DFT results

At the MS0 level, V_Te[0] (site 3 of 5) in monoclinic Bi3SbSTe5 [#8] (30-atom cell, from the pure elements) (remark: doubtful: it includes the strain energy of another functional's geometry) shows an E_form of 1.66 eV.

At the SevenNet-0 (machine-learned potential) level, a neutral C interstitial in Ba2Pd6SiP [R-3m] (30-atom cell, from the pure elements) shows an E_form of 1.70 eV.

According to rVV10, a neutral Zn-on-Mg antisite (site 1 of 3) in Mg7Zn [P-6m2] (48-atom cell, Zn-rich) (remark: doubtful: it includes the strain energy of another functional's geometry) has an E_form of -0.07 eV.

At the PET-MAD-S 1.6 (machine-learned potential) level, V_Te[0] (site 3 of 4) in triclinic Ge8S3SeTe4 [#1] (32-atom cell, from the pure elements) (remark: doubtful: it relaxed to a cell whose proportions differ from the given one's by over 8%) shows an E_form of 1.68 eV.

According to GGA-PBEsol, a neutral O vacancy (3-fold site) in SiBi3O7 [P63] (44-atom cell, from the pure elements) has an E_form of -0.12 eV.

According to LDA, V_Ge[0] in tetragonal SnGeSe4 [#112] (24-atom cell, from the pure elements) (remark: doubtful: it includes the strain energy of another functional's geometry) has an E_form of 1.31 eV.

According to LDA, Ba_i[0] in tetragonal Ba-Mg-Au-Zn compound Ba2MgAu3Zn4 [#115] (30-atom cell, from the pure elements) (remark: doubtful: it includes the strain energy of another functional's geometry) has an E_form of 1.70 eV.

At the HSE level, Cu_i[0] in tetragonal Ga5As4Sb [#119] (30-atom cell, from the pure elements) (remark: doubtful: it includes the strain energy of another functional's geometry) shows an E_form of 1.94 eV.

At the r²SCAN level, P_Ni[0] in hexagonal yttrium nickel phosphide (YNiP) [#194] (36-atom cell, from the pure elements) shows an E_form of 1.37 eV.

According to PBEsol+D3(BJ), V_O[0] (site 3 of 3) in orthorhombic MgSO4 [#31] (24-atom cell, from the pure elements) (remark: doubtful: it includes the strain energy of another functional's geometry) has an E_form of 3.60 eV.

According to r²SCAN, Pd_i[0] in tetragonal lead palladium fluoride (PbPdF4) [#140] (24-atom cell, from the pure elements) has an E_form of 2.23 eV.

According to SevenNet-l3i5 (machine-learned potential), V_Mg[0] in trigonal Ca-Mg-In compound CaMgIn [#157] (27-atom cell, from the pure elements) (remark: doubtful: it relaxed to a cell whose proportions differ from the given one's by over 8%) has an E_form of 0.89 eV.

At the vdW-DF2 level, a neutral O vacancy in Rb2AsOF5 [I4mm] (36-atom cell, from the pure elements) (remark: doubtful: it includes the strain energy of another functional's geometry) shows an E_form of 0.86 eV.

At the r²SCAN level, Ti_Co[0] (next to 6 Co, 2 Ru, 2 Ti and 2 W) in tetragonal Ti-W-Ru-Co compound TiWRu3Co3 [#99] (32-atom cell, from the pure elements) shows an E_form of -0.24 eV.

At the r2SCAN+rVV10 level, V_Rh[0] in orthorhombic lanthanum rhodium germanide (LaRhGe2) [#63] (32-atom cell, from the pure elements) (remark: doubtful: it includes the strain energy of another functional's geometry) shows an E_form of 2.08 eV.

According to PET-OMat-S (machine-learned potential), V_Ir[0] in cubic Ta-Ir-Co compound TaIrCo4 [#216] (24-atom cell, from the pure elements) has an E_form of 2.88 eV.

At the r2SCAN+SOC level, In_Pt[0] (site 3 of 4) in tetragonal Pt-Zn-In compound Pt9ZnIn2 [#123] (24-atom cell, from the pure elements) (remark: doubtful: it includes the strain energy of another functional's geometry) shows an E_form of -0.05 eV.

At the r2SCAN+rVV10 level, V_Ni[0] in rhombohedral Sr-Ni-Cu compound Sr2NiCu [#160] (28-atom cell, from the pure elements) shows an E_form of 0.30 eV.

At the rev-vdW-DF2 level, a neutral N interstitial in HfTiN2 [P63/mmc] (32-atom cell, from the pure elements) (remark: doubtful: it includes the strain energy of another functional's geometry) shows an E_form of 3.49 eV.

According to vdW-DF-cx, Hf_Al[0] in trigonal Hf-Co-Al compound HfCoAl [#157] (27-atom cell, from the pure elements) (remark: doubtful: it includes the strain energy of another functional's geometry) has an E_form of 0.97 eV.

At the SevenNet-0+D3(BJ) (machine-learned potential) level, V_Sn[0] (site 1 of 2) in trigonal tin tungsten molybdenum sulfide (Sn2WMoS8) [#156] (36-atom cell, from the pure elements) shows an E_form of 3.76 eV.

At the r²SCAN level, a neutral Ta-on-Cr antisite in TaMo2CrN2 [P4mm] (24-atom cell, from the pure elements) shows an E_form of -1.41 eV.

At the vdW-DF2 level, a neutral Te-on-Cd antisite (site 2 of 4) in Cd4Zn3S5Te2 [R3m] (42-atom cell, from the pure elements) (remark: doubtful: it includes the strain energy of another functional's geometry) shows an E_form of 3.43 eV.

At the MS2 level, Ca_i[0] in trigonal Ca2H3Br [#164] (54-atom cell, from the pure elements) (remark: doubtful: it includes the strain energy of another functional's geometry) shows an E_form of 5.03 eV.

According to r²SCAN, V_Al[0] (site 1 of 2) in trigonal tungsten aluminum nitride (WAlN2) [#156] (32-atom cell, from the pure elements) has an E_form of 5.43 eV.

According to r2SCAN+SOC, a neutral In vacancy in rock-salt InAs [Fm-3m] (32-atom cell, As-rich) (remark: doubtful) has an E_form of 1.35 eV.

At the GGA-PBEsol level, V_O[0] in cubic Y6In2NO [#225] (40-atom cell, from the pure elements) shows an E_form of 6.80 eV.

At the MACE-MPA-0 (machine-learned potential) level, a neutral Y-on-Pd antisite (site 3 of 4) in YNb2Pd9 [I4/mmm] (24-atom cell, from the pure elements) shows an E_form of 1.03 eV.

At the AM05 level, V_Ca[0] (3-fold site) in monoclinic Ca2BN [#12] (24-atom cell, from the pure elements) (remark: doubtful: it includes the strain energy of another functional's geometry) shows an E_form of 2.38 eV.

At the optB88-vdW level, Rb_Cs[0] in orthorhombic cesium rubidium magnesium bromide (CsRb2MgBr5) [#71] (36-atom cell, from the pure elements) (remark: doubtful: it includes the strain energy of another functional's geometry) shows an E_form of 0.39 eV.

According to BLYP+D3(BJ), V_In[0] in tetragonal In2AlPAs2 [#119] (30-atom cell, from the pure elements) (remark: doubtful: it includes the strain energy of another functional's geometry) has an E_form of 3.77 eV.

According to GGA-PBEsol, Ag_Pd[0] in cubic Sr-Pd-Ag compound SrPdAg4 [#216] (24-atom cell, from the pure elements) has an E_form of -0.07 eV.